First-principles data

| formula | symmetry | system | theory | ΔE_sub [eV] |
|---|---|---|---|---|
| Sr2AlNbO6 | Fm-3m | Rh substituting for Al, 1 in 4 | r²SCAN+rVV10 | 6.31 |
| monoclinic Cu2 Ga2 Se1 Te3 | C2 | Zn-for-Ga substitution, substituted fraction x = 1/8 | DFT (PBEsol) | 0.05 |
| orthorhombic B4 Mg1 | Pnma | Li-for-B substitution (5-fold site), substituted fraction x = 1/32 | DFT-LDA | 3.55 |
| tetragonal Be1 O1 | P42/mnm | Br-for-O substitution, substituted fraction x = 1/32 | DFT (r2SCAN) | 12.16 |